Calculated properties

CaCuScTe₃ [P2₁/m, No. 11] was studied in r2SCAN+rVV10, where its bulk modulus divided by modulus of rigidity equals 2.29, its compressional wave velocity equals 3.61 km/s, its transverse sound velocity equals 1.90 km/s, its average speed of sound equals 2.12 km/s, its TD equals 211 K and its minimum lattice thermal conductivity equals 0.46 W/mK.
Within DFT-r2SCAN, Ir₅CuGa₄ [P4/mmm, No. 123] (remark: metallic, and in good metals electrons carry most of the heat) is found to have a bulk modulus divided by modulus of rigidity of 2.68, a compressional wave velocity of 4.83 km/s, a transverse sound velocity of 2.41 km/s, an average speed of sound of 2.70 km/s, a TD of 337 K and a minimum lattice thermal conductivity of 0.94 W/mK.
Within DFT-r2SCAN, Mg3Rh4B2 [P2/m] (remark: metallic, and in good metals electrons carry most of the heat) is found to have a bulk modulus divided by modulus of rigidity of 2.09, a compressional wave velocity of 5.63 km/s, a transverse sound velocity of 3.04 km/s, an average speed of sound of 3.39 km/s, a TD of 430 K and a minimum lattice thermal conductivity of 1.2 W/mK.
Sc4Hf3TaN8 [R-3m] was studied in DFT-r2SCAN (remark: metallic, and in good metals electrons carry most of the heat), where its bulk modulus divided by modulus of rigidity equals 1.36, its compressional wave velocity equals 7.35 km/s, its transverse sound velocity equals 4.48 km/s, its average speed of sound equals 4.95 km/s, its TD equals 657 K and its minimum lattice thermal conductivity equals 1.8 W/mK.
Within DFT-r2SCAN, Pd₂TaAl [P4/mmm, No. 123] (remark: metallic, and in good metals electrons carry most of the heat) is found to have a bulk modulus divided by modulus of rigidity of 2.55, a compressional wave velocity of 5.11 km/s, a transverse sound velocity of 2.59 km/s, an average speed of sound of 2.90 km/s, a TD of 350 K and a minimum lattice thermal conductivity of 0.94 W/mK.
Within DFT-r2SCAN, PtCu4Zn4 [I4/mmm] (remark: metallic, and in good metals electrons carry most of the heat) is found to have a bulk modulus divided by modulus of rigidity of 3.54, a compressional wave velocity of 4.46 km/s, a transverse sound velocity of 2.02 km/s, an average speed of sound of 2.28 km/s, a TD of 290 K and a minimum lattice thermal conductivity of 0.86 W/mK.
Y₆Se₅S [C2/m, No. 12] was studied in DFT-r2SCAN (remark: metallic, and in good metals electrons carry most of the heat), where its bulk modulus divided by modulus of rigidity equals 1.91, its compressional wave velocity equals 4.91 km/s, its transverse sound velocity equals 2.73 km/s, its average speed of sound equals 3.04 km/s, its TD equals 316 K and its minimum lattice thermal conductivity equals 0.70 W/mK.
Within DFT-r2SCAN, Y₃AlO₆ [Cmc2₁, No. 36] is found to have a bulk modulus divided by modulus of rigidity of 2.15, a compressional wave velocity of 7.06 km/s, a transverse sound velocity of 3.78 km/s, an average speed of sound of 4.22 km/s, a TD of 534 K and a minimum lattice thermal conductivity of 1.5 W/mK.
ZrWCr [Imma, No. 74] was studied in DFT-r2SCAN (remark: metallic, and in good metals electrons carry most of the heat), where its bulk modulus divided by modulus of rigidity equals 2.39, its compressional wave velocity equals 4.81 km/s, its transverse sound velocity equals 2.49 km/s, its average speed of sound equals 2.79 km/s, its TD equals 322 K and its minimum lattice thermal conductivity equals 0.82 W/mK.
LaGaTe2 [R-3m] was studied in r2SCAN+rVV10, where its bulk modulus divided by modulus of rigidity equals 1.59, its compressional wave velocity equals 3.23 km/s, its transverse sound velocity equals 1.89 km/s, its average speed of sound equals 2.10 km/s, its TD equals 193 K and its minimum lattice thermal conductivity equals 0.37 W/mK.
BaPtIrO₆ [P312, No. 149] was studied in DFT-r2SCAN, where its bulk modulus divided by modulus of rigidity equals 2.85, its compressional wave velocity equals 4.43 km/s, its transverse sound velocity equals 2.17 km/s, its average speed of sound equals 2.43 km/s, its TD equals 292 K and its minimum lattice thermal conductivity equals 0.79 W/mK.
CaMg₂S₃ [P-3m1, No. 164] was studied in DFT-r2SCAN, where its bulk modulus divided by modulus of rigidity equals 1.49, its compressional wave velocity equals 7.22 km/s, its transverse sound velocity equals 4.30 km/s, its average speed of sound equals 4.76 km/s, its TD equals 527 K and its minimum lattice thermal conductivity equals 1.2 W/mK.
GdScSb [P4/nmm] was studied in r2SCAN+rVV10 (remark: metallic, and in good metals electrons carry most of the heat), where its bulk modulus divided by modulus of rigidity equals 1.89, its compressional wave velocity equals 4.24 km/s, its transverse sound velocity equals 2.36 km/s, its average speed of sound equals 2.63 km/s, its TD equals 264 K and its minimum lattice thermal conductivity equals 0.57 W/mK.
Within DFT-r2SCAN, MgMn3Rh4 [Pmmm] (remark: metallic, and in good metals electrons carry most of the heat) is found to have a bulk modulus divided by modulus of rigidity of 1.97, a compressional wave velocity of 5.56 km/s, a transverse sound velocity of 3.06 km/s, an average speed of sound of 3.41 km/s, a TD of 420 K and a minimum lattice thermal conductivity of 1.1 W/mK.
Pd₅Te [C2/m, No. 12] was studied in DFT-r2SCAN (remark: metallic, and in good metals electrons carry most of the heat), where its bulk modulus divided by modulus of rigidity equals 4.07, its compressional wave velocity equals 4.16 km/s, its transverse sound velocity equals 1.79 km/s, its average speed of sound equals 2.02 km/s, its TD equals 238 K and its minimum lattice thermal conductivity equals 0.67 W/mK.
Ag₂CdGeS₄ [I-42m, No. 121] was studied in DFT-r2SCAN, where its bulk modulus divided by modulus of rigidity equals 3.78, its compressional wave velocity equals 4.18 km/s, its transverse sound velocity equals 1.85 km/s, its average speed of sound equals 2.08 km/s, its TD equals 218 K and its minimum lattice thermal conductivity equals 0.54 W/mK.
Within DFT-r2SCAN, RuIrTe₄ [P2/m, No. 10] (remark: metallic, and in good metals electrons carry most of the heat) is found to have a bulk modulus divided by modulus of rigidity of 2.03, a compressional wave velocity of 4.49 km/s, a transverse sound velocity of 2.45 km/s, an average speed of sound of 2.73 km/s, a TD of 282 K and a minimum lattice thermal conductivity of 0.63 W/mK.
V₂OF₅ [P1, No. 1] was studied in r2SCAN+U, where its bulk modulus divided by modulus of rigidity equals 0.68, its compressional wave velocity equals 4.92 km/s, its transverse sound velocity equals 3.47 km/s, its average speed of sound equals 3.77 km/s, its TD equals 483 K and its minimum lattice thermal conductivity equals 1.2 W/mK.
Within DFT-r2SCAN, BaRh₂GaP [I4mm, No. 107] (remark: metallic, and in good metals electrons carry most of the heat) is found to have a bulk modulus divided by modulus of rigidity of 1.63, a compressional wave velocity of 4.33 km/s, a transverse sound velocity of 2.52 km/s, an average speed of sound of 2.79 km/s, a TD of 303 K and a minimum lattice thermal conductivity of 0.69 W/mK.
Within r2SCAN+U, MgW₄O₁₂ [P1, No. 1] is found to have a bulk modulus divided by modulus of rigidity of 1.41, a compressional wave velocity of 5.25 km/s, a transverse sound velocity of 3.17 km/s, an average speed of sound of 3.50 km/s, a TD of 453 K and a minimum lattice thermal conductivity of 1.2 W/mK.
In₃Ta₃O₆(BO₃)₂ [P-62m, No. 189] was studied in DFT-r2SCAN, where its bulk modulus divided by modulus of rigidity equals 2.56, its compressional wave velocity equals 6.22 km/s, its transverse sound velocity equals 3.15 km/s, its average speed of sound equals 3.53 km/s, its TD equals 443 K and its minimum lattice thermal conductivity equals 1.2 W/mK.
Sc₄Rh₃Ga [P4/mmm, No. 123] was studied in DFT-r2SCAN (remark: metallic, and in good metals electrons carry most of the heat), where its bulk modulus divided by modulus of rigidity equals 2.33, its compressional wave velocity equals 5.44 km/s, its transverse sound velocity equals 2.84 km/s, its average speed of sound equals 3.18 km/s, its TD equals 368 K and its minimum lattice thermal conductivity equals 0.93 W/mK.
Within DFT-r2SCAN, MgMoB₄ [Immm, No. 71] (remark: metallic, and in good metals electrons carry most of the heat) is found to have a bulk modulus divided by modulus of rigidity of 1.15, a compressional wave velocity of 10.0 km/s, a transverse sound velocity of 6.35 km/s, an average speed of sound of 6.99 km/s, a TD of 1007 K and a minimum lattice thermal conductivity of 3.0 W/mK.
Within DFT-r2SCAN, SrNiRhSn₂ [P4/nmm, No. 129] (remark: metallic, and in good metals electrons carry most of the heat) is found to have a bulk modulus divided by modulus of rigidity of 2.16, a compressional wave velocity of 4.35 km/s, a transverse sound velocity of 2.33 km/s, an average speed of sound of 2.60 km/s, a TD of 279 K and a minimum lattice thermal conductivity of 0.65 W/mK.